Computed values

orthorhombic Li<sub>2</sub>MnRhF<sub>7</sub> in Ima2, no. 46
functional: r2SCAN meta-GGA
net magnetization: 0.0 μB/atom

cubic MnTe (manganese(II) telluride) in Fm-3m, no. 225, ↑↓↑↓ spin stacking of (111) planes
functional: HSE06 hybrid DFT
net magnetization: 0.0 μB/atom